First-principles data

compound	space group	system	functional	remark	⁶⁷Zn isotropic hyperfine interaction A_iso [MHz]	⁶⁷Zn anisotropic hyperfine constant b (A∥ = a + 2b) [MHz]
wurtzite ZnO	P63mc, hexagonal	V_Zn defect, charge 0, spin 1, about Cs symmetry, nucleus: Zn with 4 O at 1.93 to 2.01 Å, 2.01 Å from the atom with the most spin, mean of 2 alike	PBEsol on HSE06 geometries	the isotropic part lacks core polarization	-7.04	1.05